DFT results

## Fe₃Al₂ (Fdd2), (100) face, 8.6 Å thick
r²SCAN results
remark: doubtful: it includes the strain energy of another functional's geometry
surface energy σ: 1.8 J m⁻²

## Ca₂PbI₆ (P3̄1m), neutral Iᵢ, 27-atom host supercell
rVV10 results
calculated widest DOS gap near the Fermi level EF: 1.395 eV
calculated energy gap between occupied and unoccupied states: 0.000 eV

## ZrSc₂Ir₆Co₃ (C2/m)
r²SCAN results
volume: 15 Å³/atom

## CaZnAs (C2/m), (100) face, 9.8 Å thick
GGA-PBEsol results
surface energy σ: 1.0 J m⁻²

## geikielite (MgTiO₃), Er_Ti, 1 of 8 replaced
GGA-PBEsol results
total magnetic moment per cell: 4 Bohr magnetons
largest local spin magnetic moment μ_spin: 3.103 Bohr magnetons

## EuPdGe₃ (I4mm), (100) face, 8.9 Å thick
GGA-PBEsol results
remark: doubtful
degree of spin polarisation around EF: 70.97 %

## TiNb4C4 (I4/m), neutral Nb-on-Ti antisite, 36-atom cell, from the pure elements
BEEF-vdW results
remark: doubtful: it includes the strain energy of another functional's geometry
E_f: 0.6 eV

## Hf₃TaS₂Se₆ (P2/m), 2D sheet, 2 ML
r2SCAN+SOC results
remark: doubtful
density of electronic states g(E) within roughly 0.2 eV on either side of the Fermi level: 0.346 states/eV per atom

## TiNb, (110)-oriented slab, ~14 Å thick, outermost Nb replaced by Fe
GGA-PBEsol results
magnetization M: 0.1 μB/atom

## NiAlP (F4̄3m), (110) face, 3.8 Å thick
HSE results
work function: 4.3 eV

## SrIr₆SiAs₃ (P6̄m2), neutral V_As, 33-atom host supercell
GGA-PBEsol results
density of electronic states g(E) within roughly 0.4 eV on either side of the Fermi level: 0.414 states/eV per atom

## Ta₂Mo (P4/mmm)
WC results
density of electronic states g(E) within roughly 0.4 eV on either side of the Fermi level: 0.950 states/eV per atom

## CaTi2In4 (I4/mmm)
r2SCAN+SOC results
ΔEf: -0.3 eV/atom

## MgMnSn (P4/nmm), Cd_Mg, 1 of 8 replaced
LDA results
remark: doubtful: it includes the strain energy of another functional's geometry
substitution energy E_sub: 0.5 eV

## Cu2Al (P-3m1), (10-10) surface, 10.7 Å film
LDA results
calculated bandgap: 0.0 eV

## TiNiSi (P6̄2m), neutral V_Si (next to 6 Ni and 3 Ti), 27-atom host supercell
HSE results
density of electronic states g(E) within roughly 0.4 eV on either side of the Fermi level: 0.409 states/eV per atom

## CuBiSF₂ (Cmcm), neutral Cu_Bi, 30-atom host supercell
DD-r2SCANH+SOC results
calculated energy gap between occupied and unoccupied states: 1.382 eV

## ThRh₂B₂C (I4/mmm)
MS-B86bl results
density of electronic states g(E) within roughly 0.2 eV on either side of the Fermi level: 0.188 states/eV per atom

## AlB2-type ScB2 (P6/mmm), Se substituting for B, 1 in 16
r²SCAN results
unit-cell parameter a: 3.180 Å
unit cell dimension c: 3.591 Å
average nearest-neighbor distance at the 3-coordinate dopant site: 2.068 Å
per-atom volume change ΔV/V0: 4.287 %

## NaAl11N12 (P1), close pair
r2SCAN+rVV10 results
remark: doubtful: it includes the strain energy of another functional's geometry
defect–defect interaction energy (negative if attractive): -0.490 eV

## MgPd₃O₆ (Cmmm), Ir_Pd (6-fold site), 1 of 12 replaced
HSE results
calculated widest DOS gap near the Fermi level EF: 1.205 eV
calculated energy gap between occupied and unoccupied states: 1.205 eV
total magnetic moment per cell: 1 Bohr magnetons
largest local spin magnetic moment μ_spin: 0.588 Bohr magnetons

## Mg₂GeO₄ (Fddd), (001) face, 8.1 Å thick
HSE results
calculated direct band gap: 4.568 eV
expt.: Mg2GeO4 (spinel, Fd-3m): optical gap 5.1 eV (film, spectroscopic ellipsometry)

## BaFe2Se4 (I4/m), (101) surface, 8.6 Å film
vdW-DF-cx results
remark: not the ground state; doubtful
density of electronic states g(E) within roughly 0.2 eV on either side of the Fermi level: 0.982 states/eV per atom

## Be₃ZnSe₄ (P4̄3m), Bi_Se, 1 of 32 replaced
HSE results
substitution energy E_sub: 3.8 eV